We ran mBEEF on an Ag substitutional on Cu in Sc8PdCu2 in C2/m (25% Ag) and found that its density of electronic states g(E) within roughly 0.4 eV on either side of the Fermi level is 0.911 states/eV per atom. We ran r2SCAN+rVV10+SOC on SnPb3Se2Te2 in Fmm2 and found that its formation energy referenced to the Pmm2 phases of Pb2SeTe and Sn2SeTe is -2.226 meV/atom.